Calculated properties

crystal, symmetry, system, functional, elastic strain energy [meV atom⁻¹], shear stress [GPa]
Hg3SeTe2, "I-4m2, No. 119", +1.2% shear strain between [100] and [001], PET-OMAD-S+D3(BJ) (machine-learned potential), 0.250, 0.213